Computed values

Si (Fd-3m), cleavage through a sheet of Ge on Si sites in the (100) plane, 1.69 Ge per nm² or 1 per 4 primitive cells of the plane, neutral cell, cut between atomic planes 1.36 Å apart / DFT (r2SCAN) / traction at a rigid opening displacement of 0.25 Å: 20.8 GPa / traction at a rigid opening displacement of 0.45 Å: 31.1 GPa / traction at a rigid opening displacement of 0.58 Å: 32.7 GPa / traction at a rigid opening displacement of 0.65 Å: 32.5 GPa / traction at a rigid opening displacement of 0.9 Å: 26.9 GPa / traction at a rigid opening displacement of 1.4 Å: 17.5 GPa